r²SCAN with semicore states predicts that an O atom (bonded to 2 In, 1 Ga and 1 Zn at 1.91 to 2.32 Å) in amorphous InGaZnO_x (In/Ga/Zn molar ratio 2/1/2) (defect-free, quenched sample 2) (remark: such values missed their lab check; a learned potential made the glass; the sign means little, as η is near 1) has a nuclear quadrupole coupling constant C_Q of ¹⁷O of 2.68 MHz.